YHf2N3 (space group P-3m1) was studied in r2SCAN meta-GGA, where its a equals 3.256 Å, its c-axis lattice parameter equals 8.073 Å, its theoretical density equals 10.93 g/cm³, its avg. NN distance r<sub>NN</sub> equals 2.273 Å and its average distance between N and its 6 nearest neighbours equals 2.314 Å. CeSeCl (space group P4/nmm) was studied in r2SCAN meta-GGA, where its cell volume per atom equals 24.7 Å3/atom. Within PBEsol+SOC, GdInO3 (space group P-3m1) (2 + 2 superlattice) is found to have a m<sub>e</sub>* of 0.31 m_e. Hf2OsAl3 (space group P63/mmc) was studied in PET-OMAD-S (machine-learned potential), where its cell volume per atom equals 16.4 Å3/atom.